First-principles data

r²SCAN+rVV10 predicts that Ag₂GeS₄Zn (space group I-42m) has an electron density-of-states effective mass of 0.19 m_e, a m*_DOS,h of 2.03 m_e, a minimum interband spacing to the next-higher band over near-edge electron states of 1.88 eV, a minimum directional electron effective mass of 0.18 m_e, a heaviest principal electron mass of 0.24 m_e and a magnitude of the exchange splitting of the conduction band edge of 0.00 eV.
r²SCAN, without spin-orbit coupling, at 300 K predicts that Cu₃S₂Se₂V (space group Cmm2) has an electron density-of-states effective mass of 3.64 m_e and a m*_DOS,h of 1.11 m_e.